DFT results

| formula | case | method | bond length d(Mo-Cl) [Å] | Mo–O bond length for the oxo ligand [Å] |
|---|---|---|---|---|
| [MoO3Cl]- (solvent: water) | tetrahedral coordination, spin singlet | B3LYP-D4/C-PCM with no outer waters | 2.330 | 1.728 |